Q: What does OFR2 give for MnAl2Si (P63/mmc, no. 194)?
A: The net spin moment is 0.00 μ_B/atom.

Task: estimate the DFT (r2SCAN) result for Y5Mg24 (I-43m) (remark: the magnetic order is undecided).
Answer: net spin moment 0.02 μ_B/atom

Task: estimate the DFT (r2SCAN) result for MgZrO3 (R-3, no. 148).
Answer: net spin moment 0.00 μ_B/atom

Task: estimate the r2SCAN+rVV10 result for Zn4MnTe4Se (I-4, no. 82).
Answer: net spin moment 0.00 μ_B/atom